| crystal | space group | functional | result |
|---|---|---|---|
| Cs2K3AuO2Te | P-4m2 | HSE | ρ_calc 3.991 g/cm^3; mean nearest-neighbor separation 2.656 angstrom; cell parameter a 5.768 angstrom; cell parameter along the c axis 9.249 angstrom; mean distance between the cesium site and the 2 closest atoms 2.886 angstrom |
| Li2HgSiSe3Te | #8 | GGA-PBEsol | ρ_calc 5.048 g/cm^3; mean nearest-neighbor separation 2.419 angstrom; cell parameter a 8.346 angstrom; b lattice parameter 8.176 angstrom; cell parameter along the c axis 7.109 angstrom; lattice parameter β (conventional cell) 124.6 degrees |